{"formula": "CaGa2I8", "sg": "C2/m, no. 12", "xc": "r2SCAN+rVV10 shifted to the HSE06 gap", "refractive index along the b axis at 589 nm": 2.05, "refractive index (589 nm, 4° from c)": 2.09, "refractive index at 589 nm nearly normal to the bc plane": 2.11}
{"formula": "Fe2Pt", "sg": "P63/mmc, no. 194", "xc": "r²SCAN", "net magnetization [μB/atom]": 1.97}